Calculated properties

With HSE06 hybrid DFT, we obtain for O on N's site with added H near the interface of Si3N4 on the polar faces of GaN (at a depth of 1.4 Å in GaN, measured from interface 1 between its Ga face (0001) and Si3N4) (remark: one site in one model) a net spin magnetic moment in charge state +1 of 1 Bohr magnetons and a peak single-atom spin from Hirshfeld population analysis, on Ga, in the +1 charge state of 0.30 Bohr magnetons.
With HSE06 hybrid DFT, we obtain for substitutional indium (In_Hf) near the interface in an amorphous HfO2-on-InGa3Zn2O8 stack, both layers amorphous (at a depth of 0.4 Å in amorphous HfO2 from interface 1, 6-fold coordinated by O) (remark: one site in one model) a net spin magnetic moment in charge state 0 of 1 Bohr magnetons, a minimum bond length at the In atom (In–O bond), charge state 0 of 2.075 Å, an IAO atomic charge of In for the defect in charge state 0 of 1.24 e and a peak single-atom spin from Hirshfeld population analysis, on O, in the 0 charge state of 0.77 Bohr magnetons.
Calculations on N_O near the SiO2/GaN polar-face interfaces (GaN(000-1)/a-SiO2, N face, interface 2, 2.6 Å into a-SiO2, site coordinated by 2 Si) with HSE06 hybrid DFT (remark: one site in one model) yield a net spin magnetic moment in charge state +3 of 0.00 Bohr magnetons, a minimum bond length at the N atom (N–O bond), charge state +3 of 1.183 Å and an IAO atomic charge of N for the defect in charge state +3 of -0.05 e.
Calculations on the Si_2Ge≡Ge• dangling bond with added Cl, near the SiO2/relaxed Si0.5Ge0.5(001) interface (distance from interface 1 into the Si0.5Ge0.5: 0.9 Å) with HSE06 hybrid DFT (remark: one site in one model) yield a net spin magnetic moment in charge state 0 of 0.00 Bohr magnetons, a minimum bond length at the Cl atom (Cl–Ge bond), charge state 0 of 2.175 Å and an IAO atomic charge of Cl for the defect in charge state 0 of -0.27 e.
With HSE06 hybrid DFT, we obtain for a V_O–2H complex near the Al2O3/4H-SiC(0001) interface (d = 0.8 Å into a-Al2O3 from interface 1, 4H-SiC(0001) Si face / a-Al2O3) (remark: one site in one model; the passivant doesn't stay bonded at the defect) a net spin magnetic moment in charge state +3 of 1 Bohr magnetons and a peak single-atom spin from Hirshfeld population analysis, on Si, in the +3 charge state of 0.48 Bohr magnetons.
Calculations on an O vacancy near the interface of amorphous Al2O3 on bixbyite In2O3(001) (at a depth of 4.1 Å in amorphous Al2O3 from interface 2, 3-fold coordinated by Al) with HSE06 hybrid DFT (remark: one site in one model) yield a net spin magnetic moment in charge state 0 of 0.00 Bohr magnetons and a shortest Al···Al separation across the vacancy, charge state 0 of 2.61 Å.
With HSE06 hybrid DFT, we obtain for the H interstitial near the SiO2/4H-SiC(11-20) interface (depth 6.8 Å in 4H-SiC (interface 1), coordination 1C+1Si for q = +1, 4Si for q = -1) (remark: one site in one model) a net spin magnetic moment in charge state +1 of 0.00 Bohr magnetons, a minimum bond length at the H atom (H–C bond), charge state +1 of 1.109 Å and an IAO atomic charge of H for the defect in charge state +1 of 0.26 e.
Calculations on an O vacancy in the interfacial region between an amorphous Al2O3 film and the ZnO(11-20) substrate (in the ZnO, 0.6 Å away from interface 2, site bonded to 1 aluminum and 3 zinc atoms) with HSE06 hybrid DFT (remark: one site in one model) yield a net spin magnetic moment in charge state +1 of 1 Bohr magnetons, a shortest Zn···Zn separation across the vacancy, charge state +1 of 2.90 Å and a peak single-atom spin from Hirshfeld population analysis, on Zn, in the +1 charge state of 0.24 Bohr magnetons.
With HSE06 hybrid DFT, we obtain for O_N near the Al2O3/GaN(0001) interface (in GaN, 3.5 Å from interface 2 (GaN (000-1), N face, against Al2O3), 4 Ga neighbours) (remark: one site in one model) a net spin magnetic moment in charge state +1 of 0.00 Bohr magnetons, a minimum bond length at the O atom (O–Ga bond), charge state +1 of 2.007 Å and an IAO atomic charge of O for the defect in charge state +1 of -0.70 e.
With HSE06 hybrid DFT, we obtain for a vacancy on the Si site with added H near the Si3N4/Si(001) interface (depth in Si = 3.8 Å, relative to interface 1) (remark: one site in one model; the passivant doesn't stay bonded at the defect) a net spin magnetic moment in charge state +1 of 0.00 Bohr magnetons, a minimum bond length at the H atom (H–Si bond), charge state +1 of 1.485 Å and an IAO atomic charge of H for the defect in charge state +1 of -0.15 e.
With HSE06 hybrid DFT, we obtain for an O vacancy with added NH near the interface of monoclinic HfO2(001) on amorphous SiO2 (0.7 Å from interface 1 in m-HfO2) (remark: one site in one model) a net spin magnetic moment in charge state -1 of 1 Bohr magnetons and a peak single-atom spin from Hirshfeld population analysis, on Si, in the -1 charge state of 0.69 Bohr magnetons.
With HSE06 hybrid DFT, we obtain for V_O defect in the interface region of a-Y2O3 on a-SiO2 (at a depth of 5.6 Å in amorphous SiO2 from interface 1, 2-fold coordinated by Si) (remark: one site in one model) a net spin magnetic moment in charge state 0 of 0.00 Bohr magnetons and a shortest Si···Si separation across the vacancy, charge state 0 of 2.36 Å.